Compound & Case & Theory & Remark & Result \\
\hline
amorphous silicon oxycarbide with 9% C and no H (modelled as Si42C10O64) & reaction Si-C + CH3OH → Si-OCH3 + H-C of one molecule with one Si-C bond, at one 1.95 Å bond picked as typical, with the attacked Si bonded to 2 O and 2 C, and the leaving C to 4 Si at angles of 96°, 103° and 127° to the bond & r²SCAN on r²SCAN+rVV10 geometries & the same calculation in r2SCAN+rVV10 missed its lab check on reaction energies; the glass is a bond-switching model & reaction energy (from the free gas and the empty glass, negative if favourable) 1.15 eV \\
dissociation of adsorbed CH$_3$N(CH$_3$)CH$_2$CH$_2$N into adsorbed CH$_3$N(CH$_2$)CH$_2$CH$_2$N and H on the Co/Si-terminated CoSi$_2$(110) surface & - & rev-vdW-DF2 & not checked against measurements & reaction energy (each species adsorbed separately) 0.13 eV \\
elementary step CCHCHCHCHC* + * → CCHCHCHCC* + H* on Pt(111) & - & r²SCAN+rVV10//rev-vdW-DF2 & not checked against measurements & reaction energy (each species adsorbed separately) 0.18 eV \\
the reaction Al(N(CH3)2)* → Al* + N(CH3)2* on Al/Cu-terminated θ-CuAl2(101) & - & r²SCAN+rVV10//rev-vdW-DF2 & this method puts whole depositions too far uphill & reaction energy (each species adsorbed separately) -0.09 eV \\
Ru(10$\bar{1}$0) with 1.1×10¹⁴ Cl/cm² on its terrace & etch step *RuCl3 + *Cl → RuCl4(g) (the Ru is an adatom, and takes Cl from the terrace), 0.92 nm² surface cell & RPBE//r²SCAN+rVV10 & not checked against measurements; its electronic state is in doubt; r2SCAN+rVV10's magnetism here may be an artefact & reaction energy (to the adsorbed products, before desorption) 0.56 eV \\
elementary step HfCl* → Hf* + Cl* on Hf/N-terminated HfN(100) & - & optB88-vdW//rev-vdW-DF2 & this method puts whole depositions too far uphill & reaction energy (each species adsorbed separately) 0.52 eV \\
reaction Ti(HN(CH3)2)(N(CH3)2)Cp(NH)* → Ti(N(CH3)2)Cp(NH)* + HN(CH3)2* on N/Ti-terminated TiN(100) & - & RPBE//rev-vdW-DF2 & this method puts whole depositions too far uphill & reaction energy (each species adsorbed separately) -1.57 eV \\
Ni(CH$_2$CHCH$_2$)$_2$* → Ni(CH$_2$CHCH$_2$)(CH$_2$CHCH)* + H* step on the Ni-terminated δ-Ni$_2$Si(100) slab (axes b < a < c) & - & RPBE//rev-vdW-DF2 & this method puts whole depositions too far uphill & reaction energy (each species adsorbed separately) 0.33 eV \\
transfer of one hydrogen atom from CH$_3$OH* to the surface, leaving CH$_2$OH*, on Ir(111) initially covered with 1.9 EtCp groups/nm² & surface cell area 1.61 nm² & r²SCAN+rVV10//rev-vdW-DF2 & not checked against measurements & reaction energy (each species adsorbed separately) -0.12 eV \\
Si$_2$H$_6$* → SiH$_3$SiH$_2$* + H* on Co/Si-terminated CoSi(100) with 3.2 Me-amd per nm² & 1.56 nm² cell, Me-amd: N,N'-dimethylacetamidinate & optB88-vdW//rev-vdW-DF2 & not checked against measurements; it may split as it lands; the layer rearranges into a lower form than its reference; the layer has a lower arrangement that the search missed & reaction energy (each species adsorbed separately) 0.02 eV \\
the reaction SiCH3* + H* → CH4* + Si* on Si/Ti-terminated Ti5Si3(0001) & - & rev-vdW-DF2 & not checked against measurements; the program warned about an electronic state & reaction energy (each species adsorbed separately) 1.30 eV \\
reaction HfCpCl3* + H* → HfCl3* + CpH* on Si-terminated HfSi(210) (axes b < c < a) & - & r²SCAN+rVV10//rev-vdW-DF2 & this method puts whole depositions too far uphill & reaction energy (each species adsorbed separately) 0.64 eV \\
decomposition of adsorbed Mo(NH$_2$)(PF$_3$)$_3$ to adsorbed Mo(NH$_2$)(PF$_3$)$_2$ and PF$_3$ over the Mo/N-terminated (001) surface of β-Mo$_2$N & - & optB88-vdW//rev-vdW-DF2 & this method puts whole depositions too far uphill & reaction energy (each species adsorbed separately) 0.27 eV \\
unpassivated Ta(110) surface & reaction B2H6 → H* + B2H5* (dissociative adsorption), 1.23 nm² surface cell & r²SCAN+rVV10 & not checked against measurements & reaction energy (from the separated reactants to the product, at the best site found) -2.49 eV \\
α-cristobalite SiO2(101) with 4.9 single silanols per nm² & reaction O-Hf(OiPr)3* → O-HfH(OiPr)2* + Me2C=O (β-hydride elimination; following O-H* + Hf(OiPr)4 → O-Hf(OiPr)3* + iPrOH; the grafted Hf is bonded to one O and one OH of the surface), 1.63 nm² cell & r²SCAN+rVV10 & not checked against measurements & reaction energy (to the separated products) 2.77 eV; reaction energy (to the adsorbed products, before desorption) 1.66 eV; desorption energy of the gaseous product 1.11 eV \\
reaction Zr(CH3)2Cp2* → Zr(CH3)2(Cp)* + (Cp)* on Al-terminated D023-ZrAl3(110) & - & RPBE//rev-vdW-DF2 & this method puts whole depositions too far uphill & reaction energy (each species adsorbed separately) -0.30 eV \\